First-principles data

crystal; space group; system; experimental value; functional; result
wurtzite gallium antimonide; P6_3mc; (10-10) surface, 15.2 Å thick film; GaSb (zincblende, F-43m): electron affinity = 4.03 eV (298 K); HSE06; E_vac − E_CBM 3.8 eV
intermetallic BaSr; Pm-3m; -; -; PBE; volume 59 Å3/atom